{"compound": "WC-type WN", "method": "revPBE", "electronic density of states near the Fermi level (within about 0.2 eV) [states/eV per atom]": 0.509, "⟨v_F⟩ [10⁵ m/s]": 7.128}
{"compound": "WTiN", "space_group": "Pmn2₁, no. 31", "method": "LDA", "electronic density of states near the Fermi level (within about 0.2 eV) [states/eV per atom]": 0.495}